Computed values

Q: What does r²SCAN give for YCuTe2 in P3m1?
A: The volume is 28.2 A^3/atom.

Task: estimate the r²SCAN result for LaNi2B2C in I4/mmm.
Answer: modulus of elasticity in shear 70 GPa and Young's modulus (Y) 185 GPa

Task: estimate the r²SCAN result for Al2H3F3 in R32.
Answer: crystal density 2.43 g/cm³, E_compound − E_competing phases 37 meV/atom and atomisation energy per atom 4.04 eV atom⁻¹

Q: What does HSE06 give for LaY7O12 in C2/c?
A: The formation energy from the elements is -3.68 eV atom⁻¹.

Q: What does r²SCAN with the gap of G₀W₀@r²SCAN, with independent particles give for Bi2SnS4 in R-3m (gap: G0W0, wavelength: 365, period: 100, width: 30, height: 150)?
A: The optical constant n of the film at a wavelength of 365 nm is 4.14 and the imaginary part of the film's refractive index at 365 nm is 3.15.

Task: estimate the r²SCAN result for V2BeSi3(001) in C222_1.
Answer: surface energy per unit area 2.21 J/m2

Task: estimate the PBEsol, with independent particles result for Ta2OsAl3 in P6_3/mmc (gap: HSE06).
Answer: absorber thickness for OD = 3 at λ = 193 nm 54 nm, optical constant n of the film at a wavelength of 193 nm 2.17 and imaginary part of the film's refractive index at 193 nm 1.93

Task: estimate the Boltzmann equation in r²SCAN+U result for TiV3O8 in P1 (remark: without scattering by spins).
Answer: lattice thermal conductivity anisotropy κ_max/κ_min at 300 K (r2SCAN+U, BTE) 1.31, lattice thermal conductivity along the least conductive direction at 300 K (BTE, r2SCAN+U) 6.25 W/(m·K), r2SCAN+U BTE lattice thermal conductivity κ_lat at 300 K, averaged over x, y and z 7.05 W/(m·K) and mean phonon thermal conductivity κph at 300 K and 50 nm grain size calculated using r2SCAN with a Hubbard U correction 4.2 W/(m·K)

Q: What does r²SCAN give for ilmenite-type MgSnO3 in R-3?
A: The crystal density is 5.62 g/cm³, the E_compound − E_competing phases is 9 meV/atom and the atomisation energy per atom is 5.01 eV atom⁻¹.

Q: What does r²SCAN+rVV10 give for Er2HfS5 in Pnma?
A: The volume is 19.6 A^3/atom.

Q: What does r²SCAN+rVV10 give for ordered Mg0.2Hg0.4Cd0.4Se in I-4m2?
A: The modulus of elasticity in shear is 14 GPa and the Young's modulus (Y) is 39 GPa.

Q: What does r²SCAN+rVV10 give for ZnSnO2 in Cmc2_1?
A: The largest principal effective mass of holes is 1.64 mₑ, the vertical energy spacing from the valence band edge to the next band below is 1.44 eV, the smallest separation ΔE_min to the next band for near-edge hole states is 1.13 eV and the splitting between the spin-up and spin-down valence band maxima is 0.00 eV.

Q: What does r²SCANh give for Ba4Ti4(CN2)F22 in P-1?
A: The total magnetic moment per atom is 0.00 Bohr magnetons per atom.

Task: estimate the r²SCAN result for Ta5Se8 in P-3m1.
Answer: hyperbolic bandwidth 0.00 eV, C*ab 14, CIELAB lightness 70, a* 4, b* 13 and minimum plasma frequency over polarization directions 1.78 eV

Task: estimate the HSE06 with independent particles result for ZnAlSbTe in P3m1 (wavelength: 248).
Answer: α at 248 nm based on the HSE06 electronic structure 125.75 per μm and independent-particle optical dielectric constant from the HSE06 band structure 8.09

Task: estimate the r²SCAN result for Lu2W3O12 in Pm.
Answer: calculated band gap 4.79 eV

Task: estimate the HSE06+D3 result for AlSb in F-43m.
Answer: formation energy from the elements -0.18 eV atom⁻¹
In experiments on it, the formation enthalpy is -50.2 kJ/mol.

Q: What does r²SCAN give for Mg3Ni20B6 in Fm-3m?
A: The modulus of elasticity in shear is 96 GPa and the Young's modulus (Y) is 251 GPa.

Task: estimate the r²SCAN result for ScTi3B6 in Amm2.
Answer: formation energy from the elements -0.94 eV atom⁻¹

Q: What does r²SCAN give for BeTi(BO3)2 in R-3?
A: The crystal density is 3.62 g/cm³, the E_compound − E_competing phases is 202 meV/atom and the atomisation energy per atom is 6.48 eV atom⁻¹.

Q: What does Boltzmann equation in PET-MAD, on a structure that the potential relaxed and DFT didn't give for Mg2BN2Cl in P-6m2 (temperature: 300)?
A: The isotropic average of the lattice thermal conductivity κl at 300 K from MLP-based BTE calculations is 11.15 W/(m·K), the lattice thermal conductivity along the most conductive direction at 300 K from the Boltzmann transport equation with a machine-learned potential is 13.21 W/(m·K), the lattice contribution to the thermal conductivity at 300 K, minimized over direction (Boltzmann equation, ML interatomic potential) is 7.04 W/(m·K), the κL anisotropy (max/min) at 300 K from the phonon BTE with an ML potential is 1.88, the direction-averaged LTC in the isotopically pure limit at 300 K (MLP-based phonon BTE) is 11.78 W/(m·K) and the mean relative phonon linewidth at 300 K (BTE, machine-learning potential) is 1.25 %.

Q: What does r²SCAN give for Ba3Ga2Ge2 in Immm?
A: The B0 is 37 GPa.

Q: What does a photodiode's simulation (drift-diffusion, with HSE06's gap and carriers and r²SCAN+rVV10's spectrum) give for GaSbSe in Pnma (wavelength: 980, thickness: 1000, diameter: 20, bias: 1, gap: HSE06, bands: hse06)?
A: The quantum efficiency η at λ = 980 nm is 0.00 % and the bandwidth × quantum efficiency is 0.00 GHz.

Task: estimate the r²SCAN result for PdPtS2 in Pmmm.
Answer: formation energy from the elements -0.50 eV atom⁻¹

Q: What does HSE06 give for Zn2WMo2O8 in Cmc2_1?
A: The total magnetic moment per atom is 0.00 Bohr magnetons per atom.

Task: estimate the r²SCAN with the coupling to phonons result for Ba3Zn2Ga4 in Cmmm (spin-orbit: if heavy).
Answer: Sommerfeld coefficient γ (r2SCAN, SOC-corrected where applicable) 23.75 mJ/(mol K²)

Task: estimate the r²SCAN result for Mg6CuAg2In2Al in P4/mmm.
Answer: calculated band gap 0.00 eV

Q: What does r²SCAN give for MgZnAsI in P-3m1?
A: The crystal density is 4.80 g/cm³, the E_compound − E_competing phases is 6 meV/atom and the atomisation energy per atom is 2.55 eV atom⁻¹.

Task: estimate the r²SCAN result for Na2Zn9Al8 in R-3m.
Answer: hyperbolic bandwidth 0.00 eV, C*ab 0.0, CIELAB lightness 91, a* 0.00, b* 0.0 and minimum plasma frequency over polarization directions 4.63 eV

Task: estimate the perturbation theory (r²SCAN) result for Be2SnGeP4 in I-4.
Answer: high-frequency dielectric constant used as input to AMSET 9.7

Task: estimate the rev-vdW-DF2 result for β-SnS.
Answer: total magnetic moment per atom 0.00 Bohr magnetons per atom

Q: What does Ziman's formula (on r²SCAN's electron-phonon coupling, with PBEsol's spin-orbit correction) give for TlPt3O6 in Cmmm (spin-orbit: if heavy)?
A: The r2SCAN phonon-limited temperature coefficient of resistivity α at 300 K with any correction for spin-orbit coupling is 0.371 % per K.